Calculated properties

At the r2SCAN on HSE06 geometries level, V_{Ti} in rutile titanium dioxide (P42/mnm, #136) (charge 0, spin 1, about C1 symmetry, nucleus: O with 2 Ti at 1.80 Å, 2.49 Å from the atom with the most spin) (remark: the state is in doubt; in a test radical the isotropic part was over 25% off the all-electron value) shows a ¹⁷O hyperfine coupling (A_xx + A_yy + A_zz)/3 of -1.35 MHz and a ¹⁷O anisotropic hfi parameter (A∥ − a)/2 of -1.54 MHz. At the ωB97M-V//ωB97X-D3(BJ) level, the gas-phase dissociation Mo(NtBu)2H2⁻ → Mo(NtBu)H2 + NtBu⁻ (remark: not checked against measurements; the double hybrid and the other functionals disagree) shows an E_diss at 0 K of 6.01 eV. At the r2SCAN level, an O vacancy holding one H (charge 0; as H on metal; the missing O was bonded to 3 In; nearest metals In at 2.0 Å, In at 2.0 Å, In at 2.7 Å, In at 3.4 Å and In at 3.5 Å) in amorphous In-Zn oxide (In:Zn = 2:1) (remark: not checked against measurements; a learned potential made the glass; it may ionize in a larger cell; this form is never the stable one in HSE06) shows a standard deviation of the complete electron paramagnetic resonance line shape from hyperfine coupling to indium, gallium and hydrogen nuclei of 260.8 mT, a standard deviation of the complete electron paramagnetic resonance line shape from hyperfine coupling to all indium, gallium and hydrogen nuclei but the single largest contributor of 73.7 mT and a fractional spin participation ratio in a supercell of approximately 170 atoms of 0.055. According to PBE0-D3(BJ), gaseous [Ag(Me-amd)]2 (Me-amd: N,N'-dimethylacetamidinato) has a distance from the central Ag to the ligand N atom of 2.092 Å, an intrinsic atomic orbital (IAO) charge of the central Ag atom of 0.51 e, a Bader charge of the central Ag atom of 0.47 e and a M–M distance, where M is the central atom of 2.671 Å. According to HSE06 ΔSCF on r2SCAN+rVV10 geometries, an F atom (bonded to Si of the surface; one of 3 alike) of reacted SF4 (split into FS (on Si) and 3 × F (on Si)) on bare Si(100) p(2×2) surface with tilted dimers (at a coverage of 0.85/nm²) (remark: not checked against measurements; other products may be lower) has a F 1s binding energy shift relative to the average over inequivalent F atoms bonded to S in gas-phase SF4 of -3.66 eV. According to r2SCAN, a Zn atom (bonded to 4 O at 1.93 to 2.07 Å) in amorphous In-Zn-O with In:Zn = 1:3 (quenched, defect-free, sample ID 2) (remark: such values missed their lab check; a learned potential made the glass) has an electric quadrupole interaction constant C_Q(⁶⁷Zn) of 22.1 MHz and a quadrupolar asymmetry of 0.40. According to r2SCAN, a vacancy of O in ZrSiO4 (I41/amd) (in its lowest form at each charge) (remark: not checked against measurements) has a lowest principal elastic dipole moment at charge 0 (positive sign: defect expands the lattice) of -7.8 eV, a median of the three elastic dipole tensor eigenvalues for the defect with charge 0 (positive when the crystal tends to expand) of -3.3 eV and a largest principal value of the elastic dipole tensor in charge state 0 (positive for lattice expansion) of -2.8 eV. At the ωB97X-D3(BJ) level, gaseous CoCp(CO)(N2)⁺ (doublet, cation of: carbonyl(cyclopentadienyl)(dinitrogen)cobalt) shows a zero-point energy E_ZP of 2.782 eV. At the optB88-vdW//rev-vdW-DF2 level, chlorine transfer from adsorbed SiClCH3 to the Si-terminated (10-11) surface of hexagonal MoSi2 to form adsorbed SiCH3 (remark: not checked against measurements) shows a reaction energy at infinite separation of the adsorbed species of -0.37 eV. According to LAK ΔSCF on r2SCAN geometries, an O atom (neighbours Ga at 1.83 Å (which has 5 O), Zn at 1.83 Å (4 O), Ga at 1.85 Å (4 O); 2.98 Å from the defect) at an O vacancy holding one H (charge +1; as H on metal; the missing O was bonded to 3 Ga; nearest metals Ga at 1.9 Å, Ga at 2.4 Å, Ga at 2.6 Å, Ga at 3.0 Å and Zn at 3.3 Å) in amorphous Ga-Zn-O with Ga:Zn = 2:1 (remark: not checked against measurements; a learned potential made the glass; includes a lasting rearrangement of the glass; without the cell's charged background, about 0.2 eV higher per unit of positive charge) has a ΔE_B(O 1s) with respect to the pristine-film O average of -0.68 eV. At the r2SCAN level, a hydroxyl's O at interstitial H (charge +1) in amorphous In-Ga-O with In:Ga = 1:2 (remark: such values missed their lab check; a learned potential made the glass; some sites include a lasting rearrangement of the glass) shows a mean magnitude of the ¹⁷O quadrupolar coupling constant C_Q over 8 sites of 5.47 MHz, a smallest magnitude of C_Q = e²qQ/h for ¹⁷O among 8 sites of 4.17 MHz, a largest absolute ¹⁷O quadrupole coupling constant C_Q among 8 sites of 6.59 MHz and a ¹⁷O NQCC (C_Q) magnitude scatter (1σ, N = 8 sites) of 0.91 MHz. According to RPBE ΔSCF on r2SCAN+rVV10 geometries, a Cl atom (bonded to Al of the surface; Cl-surface Al 2.09 Å) of the adsorbed product of the step MoO2Cl* → MoO2* + Cl* (earlier: MoO2Cl2 dissociates at its bond to Cl) on pristine Al(111) (at a coverage of 0.91/nm²) (remark: its lab check passed, but had no case like this; the product may have lower forms) has a Cl 2p3/2 binding energy (referenced to the Fermi level, calibrated to one measured line) of 199.23 eV. According to PBEsol on r2SCAN geometries, Ta on Al's site at the superlattice intrinsic stacking fault on (111) in Al3Sc (Pm-3m) (with a shift of 1/3[-1-12]) (remark: not checked against measurements) has a segregation energy at the site closest to the fault plane (negative = bound) of -0.173 eV and a segregation energy at the lowest-energy site near the fault (negative = bound) of -0.171 eV. According to HSE06 on r2SCAN+rVV10 geometries, polar orthorhombic (Pca21) ZrO2 with Ti on 6.25% of the cation sites ((111) film at -1% biaxial strain, one quasi-random Zr30Ti2O64 cell, uniform polarization reversal with oxygen crossing the cation planes, through Pbcm) (remark: not checked against measurements) has an energy barrier for polarization reversal of 141.9 meV per formula unit. At the PBEsol level, P42/nmc tetragonal Hf0.5Zr0.5O2, Ga on 6.25% of cation sites, compensating O vacancies on 1.56% of O sites (coherent with the (001) plane of the polar phase at -2% biaxial strain, in its own most stable orientation, one SQS supercell (Hf15Zr15Ga2O63)) (remark: not checked against measurements; the tetragonal cell is distorted, and is tetragonal only on average) shows a smallest pseudocubic lattice constant of 4.923 Å, a middle pseudocubic lattice parameter of 5.131 Å and a longest pseudocubic lattice constant of 5.205 Å. According to HSE06, N on O's site in amorphous In-Zn oxide (In:Zn = 5:1) (at an O site originally bonded to In at 2.04 Å, In at 2.07 Å, In at 2.11 Å) (remark: a learned potential made the glass; not checked against measurements, and a related check on crystals missed; one site in one model) has an energy of reaction of ½N2 with the oxygen vacancy of charge 0 to give a filled site of charge -1 (Fermi level at the bottom of the conduction band, negative if energetically favourable) of 1.91 eV and an energy of reaction of ½N2 with the oxygen vacancy of charge +2 to give a filled site of charge -1 (Fermi level at the bottom of the conduction band, negative if energetically favourable) of 2.09 eV. At the HISS level, the (H_{i}–C_{O}) defect complex in m-hafnium oxide (at the O site with 3 Hf neighbors (average distance 2.08 Å), spin moment 0 μB in the +3 charge state and 1 μB in the +2 charge state, with the +3 charge state in a metastable structure) (remark: it has rearranged away from the named sites; one charge is never the lowest (negative U); the carrier changes its orbital on the way; one vibration describes it poorly; the host also self-traps holes; from an extrapolated curve; such barriers missed their lab check, and real ones can be far lower) shows a Marcus activation energy for hole capture by the defect in charge state +2 of 0.01 eV. According to HSE06, Fe_{Hf} in HZO (HfZrO4) (Pc, #7) (polar orthorhombic phase, Hf and Zr in alternate (001) planes, charge 0, spin 3, about C1 symmetry, nucleus: Fe with 6 O at 2.03 to 2.09 Å, part of the defect and with the most spin) (remark: transition-metal guests' couplings missed their lab check; a lower, rearranged state exists; the orbital term is left out, and may be large) has an isotropic hyperfine constant a of iron-57 of -18.2 MHz and a ⁵⁷Fe dipolar hyperfine parameter A_dip (A∥ = A_iso + 2A_dip) of 0.07 MHz. At the LAK on r2SCAN geometries level, a Zn atom (bonded to 3 O; to 4 O without the defect; 1.73 Å from the defect) at an O vacancy (charge 0; the missing O was bonded to 1 Ga and 2 Zn; nearest metals Ga at 1.5 Å, Zn at 1.7 Å, Zn at 1.7 Å, Zn at 3.4 Å and Zn at 3.4 Å) in amorphous In-Ga-Zn oxide (In:Ga:Zn = 1:1:4) (remark: such values missed their lab check; a learned potential made the glass) shows an electric quadrupole interaction constant C_Q(⁶⁷Zn) of 14.4 MHz. At the LDA level, P42/nmc tetragonal Hf0.5Zr0.5O2, Gd on 12.5% of cation sites, compensating O vacancies on 3.12% of O sites (fully relaxed Hf14Zr14Gd4O62 supercell, one special quasi-random structure) (remark: the same calculation in r2SCAN+rVV10 missed its lab check; the tetragonal cell is distorted, and is tetragonal only on average; nearer to cubic than to tetragonal) shows an energy referenced to the polar Pca21 structure of -40.3 meV per formula unit. According to r2SCAN+rVV10, one Ar atom in glassy AlN (single-cell bottleneck, center-to-nearest-atom distance 1.41 Å in the pristine glass, closest approach 2.11 Å between Ar and Al, evaluated at the transition state) (remark: a learned potential made the glass; bonds of the glass change; one of the path's saddles is unconfirmed, so the barrier may be too low; a lower path may be missing) has a QTAIM charge of Ar of -0.21 e, a Δr_max of the host atoms of 1.11 Å and a strain energy of the glass network of 3.23 eV. At the optB88-vdW//rev-vdW-DF2 level, the decomposition SiCl2CH2CHCH2* → SiClCH2CHCH2* + Cl* over Si-terminated PtSi(011), indexed with b < a < c (remark: not checked against measurements) shows a reaction energy at infinite separation of the adsorbed species of -0.50 eV. At the HSE06 level, N on O's site in amorphous In-Ga-Zn oxide (In:Ga:Zn = 2:2:1) (at an O site originally bonded to Ga at 1.84 Å, Zn at 2.02 Å, In at 2.09 Å) (remark: a learned potential made the glass; not checked against measurements, and a related check on crystals missed; one site in one model) shows a transition level ε(+/−) measured from the VBM of 1.84 eV. According to RPBE ΔSCF on r2SCAN+rVV10 geometries, an F atom (bonded to W, and to Ru of the surface; F-W 2.14 Å, F-surface Ru 2.22 Å) of intact adsorbed WF6 on pristine Ru(0001) (at a coverage of 0.99/nm²) (remark: not checked against measurements) has a BE(F 1s) + Φ(adsorbate-free surface) − BE(F 1s, F bonded to W in WF6 gas) of -5.20 eV. At the r2SCAN + T-matrix and Boltzmann transport level, F_{P} in B3 aluminum phosphide (off-centre F configuration with q = +2, phonon–electron scattering omitted) (remark: this method missed its lab check on dopants that give free carriers; the defect's scattering is probably a little low) shows a phonon thermal conductivity at room temperature and a defect density of 1 × 10¹⁷ cm⁻³ of 105 W/m·K, a κ_ph (T = 300 K, n_def = 1 × 10¹⁸ cm⁻³) of 103 W/m·K, a κ_lat(300 K) at a defect concentration of 1×10¹⁹ cm⁻³ of 84.8 W/m·K, a phononic thermal conductivity at room temperature with 1 × 10²⁰ defects per cubic centimeter of 40.9 W/m·K and a phononic thermal conductivity at room temperature with 1 × 10²¹ defects per cubic centimetre of 14.1 W/m·K. At the r2SCAN+rVV10 level, a Ge dangling bond (backed by two Si and one Ge) near the interface of SiO2 on relaxed Si0.75Ge0.25(001) (1.4 Å into the Si0.75Ge0.25 from interface 1, total charge 0, reaction: Ge• + H2 → Ge-H + H) (remark: one path at one site in one model; the released atom ends up bonded, not free; the same calculation in HSE06 missed its lab check) shows a reverse activation energy of 0.87 eV. According to PBE0-D3(BJ), the gas-phase reaction Hf2I8 → 2 HfI4 (remark: not checked against measurements) has a dissociation enthalpy (T = 298 K) of 34.1 kJ/mol and a reaction entropy at 298 K and 1 bar of 166 J/(mol K). At the LAK on r2SCAN geometries level, an O atom (of a hydroxyl; neighbours Zn at 1.94 Å (which has 4 O), Zn at 2.03 Å (4 O), In at 2.43 Å (6 O); H at 0.973 Å; 0.97 Å from the defect) at interstitial H (charge -1; as a hydroxyl; nearest metals Zn at 2.3 Å, In at 2.5 Å, Zn at 2.5 Å, In at 2.6 Å and Ga at 2.7 Å) in amorphous In-Ga-Zn oxide (In:Ga:Zn = 2:1:2) (remark: such values missed their lab check; a learned potential made the glass; it may ionize in a larger cell; metals trap two of the electrons, and in HSE06 such forms are almost never as stable as charge +1; includes a lasting rearrangement of the glass) shows a C_Q(¹⁷O) of -6.09 MHz and a quadrupolar asymmetry of 0.26. According to rev-vdW-DF2, CHCHCHC* on Al/Rh-terminated RhAl(110) has a net adsorbate charge (Bader partitioning of the electron density) of -1.22 e, a ΔΦ upon adsorption (1 adsorbate per 1.01 nm²) of -0.50 eV and a highest unscaled harmonic adsorbate frequency ω_max of 3047 1/cm. At the r2SCAN level, hydrogen interstitial defect in amorphous In-Ga-Zn oxide of metal composition In:Ga:Zn = 1:1:2 (q = -1, O–H group with O–Zn = 1.99, 2.19 Å, O–In = 2.28 Å, H···O = 2.38 Å to the next O) (remark: a learned potential made the glass; this method's wavenumbers just missed their lab check) shows an ω(O-H), harmonic stretch of 3692 1/cm, an oxygen–hydrogen bond length of 0.969 Å and a Bader charge of the hydrogen atom of 0.58 e. At the harmonic transition-state theory on RPBE//rev-vdW-DF2 level, the reaction Ta((CH3)3CN)(N(CH3)2)2N* → Ta((CH3)3CN)(N(CH3)2)N* + N(CH3)2* on N-terminated ε-TaN(10-11) shows a lg(k_fwd/s⁻¹) at 200 °C of 2.1, a lg(k_fwd/s⁻¹) at 300 °C of 3.6, a lg(k_fwd/s⁻¹) at 400 °C of 4.7 and a base-10 logarithm of the per-site reverse rate constant in s⁻¹ at 300 °C and unit coverages of -2.4. At the DD-r2SCAN level, Ir_{i} in cubic gallium arsenide (total spin moment of 2 μB in the +1 charge state and 1 μB in the 0 charge state, with a metastable structure in the +1 charge state) (remark: the spin is unsure; such barriers missed their lab check, and real ones can be far lower) shows a Marcus activation energy for hole capture by the defect in charge state 0 of 0.01 eV.